DFT results

According to DD-PBE0 on HSE06 geometries, the vacancy–C complex (V<sub>O</sub>–C<sub>O</sub>) in corundum (Al<sub>2</sub>O<sub>3</sub>) (charge -1, spin 1/2, about C1 symmetry, nucleus: Al with 5 O at 1.85 to 1.99 Å, 3.27 Å from the atom with the most spin) has a quadrupole coupling constant C<sub>Q</sub>(²⁷Al) of 6.25 MHz and a net unpaired spin inside the atomic Voronoi polyhedron of 0.188 electrons.
At the DD-PBE0 on HSE06 geometries level, B on Al's site in wurtzite AlN (P63mc) (charge +1, spin 1/2, about Cs symmetry, nucleus: Al with 4 N at 1.87 to 1.90 Å, 1.9 Å from the atom with the most spin) shows a quadrupole coupling constant C<sub>Q</sub>(²⁷Al) of 5.46 MHz and a net unpaired spin inside the atomic Voronoi polyhedron of 0.002 electrons.